Computed values

| Crystal | Space group | Case | Functional | Remark | Result |
|---|---|---|---|---|---|
| monoclinic HfO2 | P21/c | Sn on Hf's site next to Ti on Hf's site, charge -1, spin 1/2, about C1 symmetry, nucleus: O with 3 Hf at 2.11 to 2.22 Å and 1 Ti at 2.19 Å, 2.19 Å from the atom with the most spin | r2SCAN on HSE06 geometries | - | net spin within the atom's Voronoi cell 0.015 electrons |
| HfSiO4 | I41/amd | Ti on Hf's site next to a vacancy of O, charge +2 | r²SCAN | such values missed their lab check, which had only other elements; the frozen core may make Hf's shifts 10 to 20% too large | defect-induced change in the 4f binding energy of one hafnium atom 3.1 Å from the center of the defect (initial-state model, relative to the perfect crystal) 0.71 eV |
| fluorinated anatase TiO2(101), with 5.2 terminal F and 5.2 bridging F per nm², after replacing 0.9 O per nm² by 2 F each | - | removal of one surface atom as TiF4(g), 1.16 nm² cell | RPBE//r2SCAN+rVV10 | not checked against measurements; a rebuilt layer, which a real surface needn't reach; an upper bound | energy required for removal at the least strongly held site found, any ligands being taken from the surface 0.31 eV |
| 2H-MoTe2 | - | Mo-site vanadium | HSE06 | this method missed its lab check on levels | no-phonon line energy for electron trapping by the defect in charge state 0 0.91 eV; relaxation energy E_rel (electron capture, initial charge 0) 0.03 eV; photoluminescence peak energy for radiative recombination of a conduction-band electron with the defect in charge state 0 0.88 eV; photoluminescence linewidth at 300 K for recombination of a conduction-band electron with the defect in charge state 0 0.09 eV |
| pristine Ta(110) | - | surface Ta atom (bonded to 10 Ta, and to Si of the adsorbate; 0.1 Å above the adsorbate-free surface's top heavy atom) beside reacted SiH3(NiPr2) (split into C6H14NSi (on Ta) and 3 × H (on Ta)), adsorption density 0.81 nm⁻² | RPBE ΔSCF on r2SCAN+rVV10 geometries | its lab check passed, but had no case like this; other products may be lower | Ta 4f7/2 BE (vs. EF, one-point calibration to experiment) 22.04 eV; ΔEB(Ta 4f7/2) relative to the substrate line 0.47 eV |
| amorphous In-Zn oxide (In:Zn = 1:5) | - | O atom (bonded to 2 In and 2 Zn; 3.67 Å from the defect) at an O vacancy (charge 0; the missing O was bonded to 1 In and 3 Zn; nearest metals Zn at 1.7 Å, In at 1.8 Å, Zn at 2.1 Å, Zn at 2.2 Å and Zn at 3.2 Å) | r²SCAN | not checked against measurements; a learned potential made the glass; includes a lasting rearrangement of the glass; with the core hole its sign may differ | initial-state ΔBE(O 1s) vs. the O mean in the defect-free film -0.14 eV; change in the atom's initial-state O 1s binding energy on introducing the defect -0.15 eV |
| otherwise unpassivated GaAs(110) surface | - | reaction H* + H* → H2(g) (recombinative desorption) at two top atoms that face each other across a trough (Ga-H and As-H), in-plane supercell area 1.35 nm² | r2SCAN+rVV10 | this method missed its lab check on barriers | E_act 0.66 eV; reverse reaction barrier relative to the adsorbed product state 0.95 eV |
| B3-type GaN with cation-site occupancies of 12.5% Ca and 12.5% Ge | - | fully relaxed, single Ga36Ca6Ge6N48 SQS | r2SCAN+rVV10 | - | cell volume per cation 23.87 Å³ |
| CH3O adsorbed on Mo(110) already carrying 3.6 PF3 adsorbates per square nanometre | - | slab cell with a surface area of 1.12 nm² | rev-vdW-DF2 | - | shortest adsorbate-to-substrate O–Mo bond distance 2.13 Å; d(C–H) in the adsorbate 1.10 Å; d(C–O) in the adsorbate 1.46 Å |
| 4H-SiC | - | O–O defect pair (OC–OC), 4H polytype, charge -1, C1 symmetry, local vibrational mode: the only one found about its light atoms, in a phonon gap | r²SCAN | its lab check passed, but had no case like this | harmonic vibrational frequency 683 1/cm; harmonic frequency with ¹⁸O replacing ¹⁶O at both O sites of the defect 670 1/cm; ν̃_harm (¹²C → ¹³C at one nearby C) 673 1/cm |
| the second intermediate in the aqueous cleavage of the Ti-N bond of Ti(OH)3-NHTi(OH)3 (a cluster model of the oxidised surface of a nitride of Ti) by H2O2 (keeping its O-O bond) | - | 3 further explicit waters, etchant at 1 mol/L, a path on which the metal first binds the new group; at this point: with the bond whole and a new group other than water on the metal | ωB97M-V/SMD//B3LYP-D4 | - | Ti–N(leaving group) Wiberg bond index 0.41 |
| reaction Ni(EtCp)2* → Ni(EtCp)* + (EtCp)* on Ni/Si-terminated NiSi(111) precovered with 3.9 I per nm² | - | slab cell with a surface area of 1.54 nm² | RPBE//rev-vdW-DF2 | the barrier may be too high, as the path starts above the reactants' lowest state; the reactant is unbound in this method, so this means little | barrier height from the adsorbed reactant to the transition state 1.86 eV |
| amorphous In2O3 | - | reaction In-O + NH3 → In-NH2 + H-O of one molecule with one In-O bond, at one 2.15 Å bond picked as typical, with the attacked In bonded to 5 O, and the leaving O to 4 In at angles of 99°, 102° and 107° to the bond | PBE0-D3(BJ) on r2SCAN+rVV10 geometries | a learned potential made the glass | theoretical electronic gap of the cell at k = 0 before the gas molecule enters 2.91 eV; theoretical Γ-point band gap of the supercell in the pre-reaction complex 2.60 eV |
| TaSi2 | P6222 | Si-site K (KSi) | PBEsol on r2SCAN geometries | not checked against measurements | dissolution energy of K with elemental bulk K and Si as reference states 6.64 eV |
| the gas-phase dissociative electron attachment e⁻ + GaMe3(OMe2) → GaMe3⁻ + Me2O | - | - | CCSD(T)//ωB97X-D3(BJ) | not checked against measurements | thermochemical reaction threshold ΔE(0 K) 0.70 eV |
| hydroxylated α-Al2O3(0001) surface (15.3 bridging OH nm⁻²) | - | reaction O-H* + Mn(EtCp)2 → O-Mn(EtCp)* + EtCpH (first ligand exchange), in-plane supercell area 1.37 nm² | ωB97M-V//r2SCAN+rVV10 | not checked against measurements | desorption energy of the gas-phase product 0.82 eV |
| TaAs | I41md | free-standing 0.59 nm thick (001) film, 4 atomic layers, unlike faces with the top one Ta-terminated, with 8.4 N atoms/nm² adsorbed in an ordered layer on the top face, 300 K, current along the more conductive in-plane <100> axis | PBEsol + non-self-consistent spin-orbit coupling on rescaled r2SCAN geometries | not checked against measurements | ballistic-limit G/W 6.37 G₀/nm; Sharvin conductance per unit area 0.847 ×10¹⁵ S/m²; per-area ballistic conductance ratio (G/A)/(G/A)_bulk 25.7; electrical conductivity normalized to the bulk value for the same constant relaxation time 23.1 |
| gallium interstitial in amorphous W39Si23N38 | - | initial guess: largest voids, structure relaxed, mean across sites | RPBE on r2SCAN geometries | the same calculation in r2SCAN missed its lab check; a learned potential made the glass; the glass settled further at some sites; single hops understate the barrier to diffusion | energy barrier of the most facile single hop 1.18 eV; saddle-point energy of the lowest-barrier hop relative to bulk Ga 1.37 eV |
| a-HfO2-coated a-InGaZn4O7 | - | O atom (bonded to 1 Ga at 1.88 Å, 1 In at 2.13 Å and 1 Hf at 2.15 Å; bonded to the added Hf; 3.3 Å into the amorphous InGaZn4O7 from the interface) at Hf on Zn's site with added H (charge +3; 3.5 Å into the amorphous InGaZn4O7 from the interface) in a stack | HSE06 ΔSCF | atoms' shifts narrowly missed their lab check; one small model of the interface; includes a wider rearrangement of the stack | ΔBE (O 1s, same atom, with defect minus without) 0.47 eV |
| bare RuAl(110) | - | ordered monolayer of the phosphonic acid C4H11O3P (R-PO(OH)2 → RPO3H* + ½ H2, R = butyl), 3.99 molecules per nm², 1 per cell | optB88-vdW on rev-vdW-DF2 geometries | not checked against measurements; r2SCAN+rVV10's magnetism here may be an artefact | per-molecule reaction energy ΔEr (from the uncoated surface and gaseous reactant, ΔEr < 0 favorable) -2.48 eV |
| Si0.5Ge0.5(100)(2×1) with one F per dimer atom | - | etch step (*Si)SiF3 + F(g) → *Si• + SiF4(g) (F• breaking the last Si-Si back bond; once the site has reacted with 2 F2), Si site starting with three Si–F bonds (1.56, 1.58, 1.59 Å) and one Si–Si bond (2.34 Å), 1.22 nm² periodic cell | r2SCAN+rVV10 | this method missed its lab check on barriers; no saddle was found; one random arrangement of the alloy; semilocal DFT tends to lower or remove radicals' barriers | transition-state energy relative to the initial state of the path 0.00 eV |
| an extra Pt atom in organosilicate glass (SiCOH) with CH2 as a quarter of its bridges | - | charge -1, Fermi level at mid-gap, mean over cells' lowest sites | r2SCAN+rVV10 on r2SCAN geometries | not checked against measurements; the glass is a bond-switching model | dissolution energy relative to bulk Pt 4.16 eV; dissolution energy with respect to a free Pt atom -1.95 eV |
| Zn2SnO4 (P4122) with Ce on 6.25% of the Zn sites (1.5×10²¹ cm⁻³) | - | periodic array of neutral dopants, site beside 4 O, at the undoped r2SCAN lattice, site symmetry 2, no spin-orbit coupling | HSE06 on r2SCAN geometries | not checked against measurements; one dopant per cell can't show mixed charge states | no. of mobile electrons per dopant atom 1 |
| a-In–Ga–Zn–O with cation ratio In:Ga:Zn = 2:3:1 | - | O atom (of a hydroxyl; neighbours Ga at 1.88 Å (which has 4 O), In at 2.22 Å (5 O); H at 0.978 Å; 0.98 Å from the defect) at interstitial H (charge +1; as a hydroxyl; nearest metals Ga at 2.3 Å, Zn at 2.5 Å, In at 2.6 Å, Ga at 3.0 Å and In at 3.2 Å) | r²SCAN | such values missed their lab check; a learned potential made the glass | electric quadrupole coupling constant C_Q of the O-17 nucleus 7.67 MHz; quadrupolar asymmetry 0.59 |
| CuAu-I GaAlAs2 | - | Al-site Ni (NiAl), ordered phase of the alloy | r²SCAN | - | nearest-neighbour Ni–As distance, charge state 0 2.35 Å; off-center displacement of Ni (charge state 0) 0.04 Å; nearest-neighbour Ni–As distance, charge state -1 2.34 Å; off-center displacement of Ni (charge state -1) 0.11 Å; nearest-neighbour Ni–As distance, charge state -2 2.32 Å; off-center displacement of Ni (charge state -2) 0.06 Å |
| Si | - | In–Pt defect pair (InSi–PtSi), μ_tot(q = +1) = 0 μB, μ_tot(q = 0) = 1 μB | DD-r2SCAN | such values missed their lab check | Franck–Condon relaxation energy in charge state +1 after a vertical transition from charge state 0 0.12 eV; S (q = +1, from the q = 0 geometry) 10; 1D effective phonon energy ħΩ, charge +1, +1/0 CCD 12 meV; Franck–Condon relaxation energy in charge state 0 after a vertical transition from charge state +1 0.13 eV; S (q = 0, from the q = +1 geometry) 11; 1D effective phonon energy ħΩ, charge 0, +1/0 CCD 12 meV |
| gaseous PMe2(SiMe3) | - | name: dimethyl(trimethylsilyl)phosphine | r2SCAN-D4//ωB97X-D3(BJ) | not checked against measurements | vertical ionization energy 7.79 eV; adiabatic ionization energy 7.04 eV |
| argutite (GeO2) | - | Zr–vacancy defect pair (ZrGe–VGe), in the energetically most favorable arrangement on its migration route | HSE06 | a rival form or path lies close; not checked against measurements | lowest principal value of the force dipole tensor at defect charge q = -4, Fermi level at the top of the valence band (positive when it dilates the crystal) 22.2 eV; intermediate principal double-force moment of the defect (elastic dipole, positive = expansive), charge -4, Fermi level at the top of the valence band 34.2 eV; highest principal component of the elastic dipole tensor, P_max (charge state -4, Fermi level at the valence band maximum, positive for expansion of the host) 37.2 eV |
| amorphous In-Ga-Zn oxide (In:Ga:Zn = 2:1:3) | - | O atom (bonded to 2 In and 1 Zn; 2.64 Å from the defect) at interstitial H (charge -1; as a hydroxyl; nearest metals Ga at 2.3 Å, Zn at 2.6 Å, Ga at 2.6 Å, In at 2.8 Å and In at 2.8 Å) | r²SCAN | such values missed their lab check; a learned potential made the glass; metals trap two of the electrons, and in HSE06 such forms are almost never as stable as charge +1; includes a lasting rearrangement of the glass | electric quadrupole coupling constant C_Q of the O-17 nucleus 6.22 MHz; quadrupolar asymmetry 0.39 |
| hydroxylated monoclinic ZrO2(-111), with 4.5 bridging OH per nm² | - | O atom (bonded to H and S; donating an H bond to O) of intact adsorbed MeSO3H, coverage 0.75 per nm² | r2SCAN ΔSCF on r2SCAN+rVV10 geometries | not checked against measurements; at best metastable, as a reacted form is lower; a bond of the surface opens | core-level O 1s binding-energy shift (relative to O bonded to H and S in gaseous MeSO3H) -2.45 eV; initial-state part of the O 1s shift (relative to O bonded to H and S in gaseous MeSO3H) -0.87 eV; final-state (screening) part of the O 1s shift (relative to O bonded to H and S in gaseous MeSO3H) -1.58 eV |
| In-Ga-O in the amorphous phase (In:Ga at. ratio 2:1) | - | O atom (bonded to 3 In and 1 Ga; to 2 In and 1 Ga without the defect; 2.85 Å from the defect) at interstitial H (charge -1; as H on metal; nearest metals In at 1.8 Å, Ga at 2.5 Å, Ga at 2.8 Å, Ga at 2.9 Å and Ga at 3.0 Å) | LAK on r2SCAN geometries | such values missed their lab check; a learned potential made the glass; usually not the lowest form at this charge; includes a lasting rearrangement of the glass; the sign means little, as η is near 1 | electric quadrupole coupling constant C_Q of the O-17 nucleus 3.17 MHz |
| Mo(NH3)(PF3)* dissociation to Mo(PF3)* + NH3* on β-Mo2N(001) (Mo/N termination) | - | - | RPBE//rev-vdW-DF2 | this method puts whole depositions too far uphill; the program warned about an electronic state | reaction energy with each species adsorbed separately -0.07 eV |